Computed values

low-cristobalite SiO2(101) (single-silanol coverage: 4.9 nm⁻²), band of the O-H stretch of hydrogen-bonded OH bonded to Ge (the higher in wavenumber of 2 such; one mode per cell) at the reacting site before the step Ge-O-H* + Hf(NMe2)4 → Ge-O-Hf(NMe2)3* + HNMe2 (earlier: GeCl4 binds at O-H and loses Cl as HCl, then H2O replaces the grafted group's Cl with OH, releasing HCl (three times)), A_cell = 1.6 nm² | r2SCAN+rVV10 (remark: such values missed their lab check in r2SCAN+rVV10; rough for a hydrogen-bonded group) | band position with Morse anharmonic correction: 3286 cm-1
β-Si3N4(0001) with 6.0 OH and 6.0 NH per nm², band of the N-H stretch of weakly hydrogen-bonded NH bonded to two Si (one mode per cell) at the reacting site after the step O-H* + HfCl4 → O-HfCl3* + HCl, 1.5 nm² cell | r2SCAN+rVV10 (remark: such values missed their lab check in r2SCAN+rVV10; the product may have lower forms; rough for a hydrogen-bonded group) | band position with Morse anharmonic correction: 3315 cm-1